First-principles data

first intermediate in the aqueous cleavage of the Si-O bond of Si(OH)2F-OSiH3 (a cluster model of SiO2) by HF with HCl, 3 further explicit waters, etchant at 1 mol/L, its parts already together, associative path; at this point: adduct / B3LYP-D4/C-PCM / Si-O distance (bond to the leaving group): 1.653 Å
second transition state for Si–O bond cleavage by aqueous F⁻ in the SiO₂ cluster model Si(OSiH₃)₂(OH)-OSiH₃, 3 further explicit waters, etchant at 1 mol/L, associative path; at this point: Si-O breaks / B3LYP-D4/C-PCM / Si-O distance (bond to the leaving group): 2.392 Å / magnitude of the imaginary frequency: 168 cm-1
second transition state in the aqueous cleavage of the Si-O bond of Si(OH)3-OH by HF, 1 further explicit water, etchant at 1 mol/L, associative path; at this point: Si-O breaks / B3LYP-D4/C-PCM / Si-O distance (bond to the leaving group): 2.221 Å / magnitude of the imaginary frequency: 117 cm-1
fourth transition state in the aqueous cleavage of the Si-O bond of Si(OSiH3)2F-OSiH3 (a cluster model of SiO2) by NH3, 3 further explicit waters, etchant at 1 mol/L, associative path; at this point: Si-O breaks / B3LYP-D4/C-PCM (remark: the vibrations don't confirm a saddle) / Si-O distance (bond to the leaving group): 2.752 Å / magnitude of the imaginary frequency: 24 cm-1
third intermediate in the aqueous cleavage of the Si-O bond of SiF3-OGe(OH)3 (a cluster model of SiGe's oxide) by OH⁻, 3 further explicit waters, etchant at 1 mol/L, associative path; at this point: adduct / B3LYP-D4/C-PCM / Si-O distance (bond to the leaving group): 1.970 Å
first intermediate in the aqueous cleavage of the Si-O bond of SiF3-OGe(OH)3 (a cluster model of SiGe's oxide) by water (helped by H3PO4), 3 further explicit waters, etchant at 1 mol/L, associative path; at this point: adduct / B3LYP-D4/C-PCM / Si-O distance (bond to the leaving group): 1.655 Å
intermediate in the aqueous cleavage of the Si-O bond of Si(OSiH3)2(CH3)-OSiH3 (a cluster model of a low-k organosilicate) by H2SO4, 3 further explicit waters, etchant at 1 mol/L, its parts already together, associative path; at this point: adduct / B3LYP-D4/C-PCM / Si-O distance (bond to the leaving group): 1.946 Å
Si-O scission intermediate (SiO₂ model cluster: Si(OSiH₃)(OH)₂-OH, etchant: F⁻, solvent: water), 3 further explicit waters, etchant at 1 mol/L, associative path; at this point: adduct / B3LYP-D4/C-PCM / Si-O distance (bond to the leaving group): 1.681 Å / Si-F distance (new bond): 1.766 Å / angle between the new bond and the bond to the leaving group: 89 degrees
second intermediate in the aqueous cleavage of the Si-O bond of SiF3-OSiH3 (a cluster model of SiO2) by water (helped by ethylenediamine), 3 further explicit waters, etchant at 1 mol/L, associative path; at this point: adduct / B3LYP-D4/C-PCM / Si-O distance (bond to the leaving group): 1.782 Å
second transition state in the aqueous cleavage of the Si-O bond of Si(OSiH3)(OH)2-OSiH3 (a cluster model of SiO2) by HF with H3PO4, 3 further explicit waters, etchant at 1 mol/L, its parts already together, associative path; at this point: H transfer / B3LYP-D4/C-PCM / Si-O distance (bond to the leaving group): 1.827 Å / magnitude of the imaginary frequency: 501 cm-1
intermediate in the aqueous cleavage of the Si-O bond of Si(OH)2-O in the ring Si(OH)2O(SiH2O) (a cluster model of strained SiO2) by HF2⁻, 3 further explicit waters, etchant at 1 mol/L, associative path; at this point: adduct / B3LYP-D4/C-PCM / Si-O distance (bond to the leaving group): 1.998 Å / Si-F distance (new bond): 1.656 Å / angle between the new bond and the bond to the leaving group: 174 degrees
TS1 for Si-O cleavage of Si(OH)₃-OSi(OH)₃ (SiO₂ cluster model) by aqueous F⁻, 1 further explicit water, etchant at 1 mol/L, associative path; at this point: Si-F forms / B3LYP-D4/C-PCM / Si-O distance (bond to the leaving group): 1.652 Å / magnitude of the imaginary frequency: 157 cm-1 / Si-F distance (forming bond): 2.086 Å / angle between the forming bond and the bond to the leaving group: 85 degrees
the second transition state in the aqueous cleavage of the Si-O bond of Si(OH)3-OGa(OH)2(H2O) (a cluster model of a silicate of Ga) by acid hydrolysis with H3O⁺, 3 further explicit waters, etchant at 1 mol/L, associative path; at this point: H transfer / B3LYP-D4/C-PCM / Si-O distance (bond to the leaving group): 1.734 Å / magnitude of the imaginary frequency: 508 cm-1
transition state in the aqueous cleavage of the Si-O bond of Si(CH3)2(OH)-OH (a cluster model of a low-k organosilicate) by H3PO4, 3 further explicit waters, etchant at 1 mol/L, direct path with no adduct; at this point: Si-O forms, Si-O breaks and 2 H transfers / B3LYP-D4/C-PCM / Si-O distance (bond to the leaving group): 1.818 Å / magnitude of the imaginary frequency: 96 cm-1 / Si-O distance (forming bond): 2.464 Å / angle between the forming bond and the bond to the leaving group: 176 degrees
intermediate in the aqueous cleavage of the Si-O bond of Si(OH)3-OCH3 (a cluster model of deposited SiO2) by HF with H3O⁺, 3 further explicit waters, etchant at 1 mol/L, its parts already together, associative path; at this point: adduct / B3LYP-D4/C-PCM / Si-O distance (bond to the leaving group): 1.937 Å / Si-F distance (new bond): 1.677 Å / angle between the new bond and the bond to the leaving group: 177 degrees
SiO₂ model cluster Si(OSiH₃)(OH)₂-OSiH₃ at the third transition state of its silicon–oxygen bond cleavage by HF in aqueous medium, 1 further explicit water, etchant at 1 mol/L, associative path; at this point: Si-O breaks / B3LYP-D4/C-PCM / Si-O distance (bond to the leaving group): 2.269 Å / magnitude of the imaginary frequency: 146 cm-1
first transition state in the aqueous cleavage of the Si-O bond of Si(OH)F2-OSiH3 (a cluster model of SiO2) by HF with H3PO4, 3 further explicit waters, etchant at 1 mol/L, its parts already together, associative path; at this point: Si-F forms and H transfer / B3LYP-D4/C-PCM / Si-O distance (bond to the leaving group): 1.614 Å / magnitude of the imaginary frequency: 187 cm-1 / Si-F distance (forming bond): 2.270 Å / angle between the forming bond and the bond to the leaving group: 82 degrees
intermediate in the aqueous cleavage of the Si-O bond of Si(CH2Cl)(OH)2-OSiH3 (a cluster model of a low-k film or a silane's monolayer) by HF2⁻, 3 further explicit waters, etchant at 1 mol/L, associative path; at this point: adduct / B3LYP-D4/C-PCM / Si-O distance (bond to the leaving group): 1.710 Å / Si-F distance (new bond): 1.820 Å / angle between the new bond and the bond to the leaving group: 176 degrees
second intermediate in the aqueous cleavage of the Si-O bond of SiF3-OSi(OH)3 (a cluster model of SiO2) by NH2OH (by its O), 3 further explicit waters, etchant at 1 mol/L, associative path; at this point: adduct / B3LYP-D4/C-PCM / Si-O distance (bond to the leaving group): 1.719 Å
fifth intermediate in the aqueous cleavage of the Si-O bond of SiF3-OSi(OH)3 (a cluster model of SiO2) by HO2⁻ (keeping its O-O bond), 3 further explicit waters, etchant at 1 mol/L, associative path; at this point: adduct / B3LYP-D4/C-PCM / Si-O distance (bond to the leaving group): 1.932 Å
first transition state in the aqueous cleavage of the Si-O bond of C8H24O4Si4 (SMILES C[Si]1(C)O[Si](C)(C)O[Si:1](C)(C)[O:2][Si](C)(C)O1, between its mapped atoms) by OH⁻, 3 further explicit waters, etchant at 1 mol/L, associative path; at this point: Si-O forms / B3LYP-D4/C-PCM / Si-O distance (bond to the leaving group): 1.721 Å / magnitude of the imaginary frequency: 137 cm-1 / Si-O distance (forming bond): 2.354 Å / angle between the forming bond and the bond to the leaving group: 178 degrees
second intermediate in the aqueous cleavage of the Si-O bond of Si(OH)3-OSiH3 (a cluster model of SiO2) by HF with H3PO4, 3 further explicit waters, etchant at 1 mol/L, its parts already together, associative path; at this point: adduct / B3LYP-D4/C-PCM / Si-O distance (bond to the leaving group): 1.909 Å / Si-F distance (new bond): 1.686 Å / angle between the new bond and the bond to the leaving group: 177 degrees
second transition state in the aqueous cleavage of the Si-O bond of SiF3-OH by OH⁻, 3 further explicit waters, etchant at 1 mol/L, associative path; at this point: Si-O forms / B3LYP-D4/C-PCM / Si-O distance (bond to the leaving group): 1.716 Å / magnitude of the imaginary frequency: 99 cm-1 / Si-O distance (forming bond): 2.475 Å / angle between the forming bond and the bond to the leaving group: 81 degrees
second transition state for Si–O bond cleavage by aqueous F⁻ in the SiO₂ cluster model SiF₃-OSi(OH)₃, 3 further explicit waters, etchant at 1 mol/L, associative path; at this point: Si-O forms / B3LYP-D4/C-PCM / Si-O distance (bond to the leaving group): 1.666 Å / magnitude of the imaginary frequency: 73 cm-1 / Si-O distance (forming bond): 2.820 Å / angle between the forming bond and the bond to the leaving group: 78 degrees